DFT results

formula, symmetry, system, theory, remark, result
BaCa₂MgSi₂O₈, "P3̄, #147", Ba vacancy defect, HSE06, further charges may be stable, trap level Et − Ev (+2/0) 0.34 eV; trap depth Ec − Et (+2/0) 6.60 eV; trap level Et − Ev (0/−1) 1.08 eV; trap depth Ec − Et (0/−1) 5.85 eV; trap level Et − Ev (−1/−2) 1.12 eV; trap depth Ec − Et (−1/−2) 5.82 eV
cubic Sc₂O₃, "Ia3̄, #206", Si substituting for O, HSE06, further charges may be stable, trap level Et − Ev (+4/+3) 3.69 eV; trap depth Ec − Et (+4/+3) 2.03 eV; trap level Et − Ev (+3/0) 3.83 eV; trap depth Ec − Et (+3/0) 1.89 eV; trap level Et − Ev (0/−1) 4.87 eV; trap depth Ec − Et (0/−1) 0.84 eV
zinc-blende AlAs, -, O substituting for As next to an As vacancy defect, HSE06, the host may rearrange around O_As–v_As(-1); O_As–v_As(-2) can rearrange into a lower defect; O_As–v_As can rearrange into a lower defect; at or just beyond a band edge in HSE06, trap level Et − Ev (−1/−2) 2.19 eV; trap depth Ec − Et (−1/−2) -0.10 eV
InGaZnO₄, "P2/m, #10", "Al substituting for Ga next to N substituting for O, alloy in an ordered configuration", HSE06, -, trap level Et − Ev (+2/0) 1.10 eV; trap depth Ec − Et (+2/0) 1.88 eV; trap level Et − Ev (0/−1) 2.24 eV; trap depth Ec − Et (0/−1) 0.74 eV
antifluorite K₂PtCl₆, -, Pt vacancy defect, r²SCAN+rVV10 with HSE06 band edges, -, trap level Et − Ev (+2/+1) 1.12 eV; trap depth Ec − Et (+2/+1) 1.94 eV; trap level Et − Ev (+1/0) 1.35 eV; trap depth Ec − Et (+1/0) 1.72 eV; trap level Et − Ev (0/−1) 2.09 eV; trap depth Ec − Et (0/−1) 0.98 eV
monoclinic ZrO₂, -, Mg substituting for Zr next to N substituting for O, HSE06, -, trap level Et − Ev (0/−3) 2.52 eV; trap depth Ec − Et (0/−3) 2.68 eV
ScSb₃Te₆, "R3̄m, #166", native Te interstitial, DD-RSH-CAM, further charges may be stable, trap level Et − Ev (+4/0) 0.21 eV; trap depth Ec − Et (+4/0) 0.73 eV
2H-MoSe₂, -, Re substituting for Mo, HSE06, "The perfect crystal gains by a distortion that a defect or a carrier set off in another calculation, so it is probably unstable at 0 K, and these numbers are for the undistorted form", trap level Et − Ev (+1/0) 0.93 eV; trap depth Ec − Et (+1/0) 0.55 eV
GeSb2Te4, R3m, As on Ge's site, HSE06, -, trap level Et − Ev (+1/0) 0.40 eV; trap depth Ec − Et (+1/0) 0.00 eV
breyite (CaSiO₃), "P1̄, #2", "Cl substituting for O, 2i site at (0.41, 0.38, 0.41)", HSE06, -, trap level Et − Ev (+1/−1) 4.75 eV; trap depth Ec − Et (+1/−1) 1.85 eV
bixbyite In2O3, Ia-3, Si on In's site next to a vacancy of In, PBE0, the host may rearrange around Si_In–v_In(+1), trap level Et − Ev (+1/−2) 2.31 eV
ZrOTe, "P4/nmm, #129", Co substituting for Zr, HSE06, -, trap level Et − Ev (0/−1) 0.34 eV; trap depth Ec − Et (0/−1) 0.95 eV
BaIn₂O₄, "P2₁/c, #14", "F substituting for O, at (0.09, 0.69, 0.45) on a 4e lattice site", r²SCAN with HSE06 band edges, -, trap level Et − Ev (+1/0) 2.70 eV; trap depth Ec − Et (+1/0) 0.01 eV
Mg₃HgS₄, "P4̄3m, #215", F substituting for S, r²SCAN with HSE06 band edges, -, trap level Et − Ev (+1/−1) 2.25 eV; trap depth Ec − Et (+1/−1) 0.73 eV
Mg6GeO8, Fm-3m, "N on O's site, site 24e at 0.23 0 0", HSE06, -, trap level Et − Ev (+3/+2) 0.26 eV; trap depth Ec − Et (+3/+2) 5.92 eV; trap level Et − Ev (+2/+1) 0.35 eV; trap depth Ec − Et (+2/+1) 5.83 eV; trap level Et − Ev (+1/0) 1.32 eV; trap depth Ec − Et (+1/0) 4.86 eV
CdSc2Se4, Fd-3m, Sc on Cd's site, HSE06, -, trap level Et − Ev (+1/0) 1.34 eV; trap depth Ec − Et (+1/0) 0.01 eV
Zn4Se3S, P-43m, interstitial Se, r²SCAN with HSE06 band edges, -, trap level Et − Ev (+2/+1) 0.06 eV; trap depth Ec − Et (+2/+1) 2.52 eV; trap level Et − Ev (+1/0) 0.57 eV; trap depth Ec − Et (+1/0) 2.01 eV
CdZnS₂, "Pna2₁, #33", "N substituting for S, site 4a: 0.07 0.61 0.64", r²SCAN with HSE06 band edges, further charges may be stable, trap level Et − Ev (+2/0) 0.17 eV; trap depth Ec − Et (+2/0) 2.51 eV; trap level Et − Ev (0/−1) 0.72 eV; trap depth Ec − Et (0/−1) 1.96 eV
Ba₃Sr₃Sb₂N₂, "P6₃/mmc, #194", Sr vacancy defect, HSE06, further charges may be stable, trap level Et − Ev (0/−1) 0.00 eV; trap depth Ec − Et (0/−1) 1.34 eV; trap level Et − Ev (−1/−2) 0.02 eV; trap depth Ec − Et (−1/−2) 1.33 eV
alpha-GeTe, -, Si substituting for Te, DD-RSH-CAM, further charges may be stable, trap level Et − Ev (0/−1) 0.00 eV; trap depth Ec − Et (0/−1) 0.56 eV; trap level Et − Ev (−1/−2) 0.00 eV; trap depth Ec − Et (−1/−2) 0.56 eV
Cd₃BeS₄, "I4̄2m, #121", Li substituting for Be, DD-RSH-CAM, -, trap level Et − Ev (+1/−1) 0.77 eV; trap depth Ec − Et (+1/−1) 2.48 eV
Ba₆SrZr(BO₃)₆, "R3̄, #148", H interstitial defect, r²SCAN with HSE06 band edges, -, trap level Et − Ev (+1/−1) 3.44 eV; trap depth Ec − Et (+1/−1) 2.43 eV
CaFe2O4-type SrY₂O₄, -, "Sr on the Y site, Wyckoff 4c, x = 0.08, y = 0.25, z = 0.39", HSE06, further charges may be stable, trap level Et − Ev (+1/0) 0.56 eV; trap depth Ec − Et (+1/0) 4.78 eV; trap level Et − Ev (0/−1) 0.63 eV; trap depth Ec − Et (0/−1) 4.71 eV
ZnO, P63mc, "Pm on Zn's site, site 2b at 1/3 2/3 0.17", HSE06, 4f levels left out, trap level Et − Ev (+1/0) 2.41 eV; trap depth Ec − Et (+1/0) 0.03 eV
Ba3Al2F12, Pnnm, interstitial Al, HSE06, -, trap level Et − Ev (+3/+2) 5.21 eV; trap depth Ec − Et (+3/+2) 4.00 eV; trap level Et − Ev (+2/+1) 5.72 eV; trap depth Ec − Et (+2/+1) 3.50 eV; trap level Et − Ev (+1/0) 7.66 eV; trap depth Ec − Et (+1/0) 1.55 eV
ScGeSbO₆, "P4₂nm, #102", Sb on the Ge site, HSE06, further charges may be stable, trap level Et − Ev (+1/0) 3.76 eV; trap depth Ec − Et (+1/0) 0.03 eV
NaCdAs, Pnma, interstitial Na, r²SCAN with HSE06 band edges, -, trap level Et − Ev (+1/0) 0.23 eV; trap depth Ec − Et (+1/0) 0.00 eV
alpha-quartz SiO₂, "P3₂21, #154", F substituting for O next to Mg substituting for Si, r²SCAN, the host may rearrange around F_O–Mg_Si(+2); the host may rearrange around F_O–Mg_Si(+1), trap level Et − Ev (+2/+1) -0.50 eV
orthorhombic Ta₃N₅, -, "N vacancy defect, Wyckoff position 8f (0, 0.05, 0.12)", r²SCAN with HSE06 band edges, further charges may be stable, trap level Et − Ev (+3/+1) 1.82 eV; trap depth Ec − Et (+3/+1) 0.41 eV
Cu₂ZnSiSe₂S₂, "C2, #5", Al substituting for Zn, DD-RSH-CAM, further charges may be stable, trap level Et − Ev (+1/−1) 2.54 eV; trap depth Ec − Et (+1/−1) 0.08 eV
SrBe₂N₂, "I4/mcm, #140", Sr vacancy defect, HSE06, further charges may be stable, trap level Et − Ev (−1/−2) 0.57 eV; trap depth Ec − Et (−1/−2) 2.49 eV
HgCd3Se4, P-43m, Cd vacancy, r²SCAN+rVV10 with HSE06 band edges, further charges may be stable, trap level Et − Ev (+2/0) 0.20 eV; trap depth Ec − Et (+2/0) 0.87 eV; trap level Et − Ev (0/−2) 0.54 eV; trap depth Ec − Et (0/−2) 0.52 eV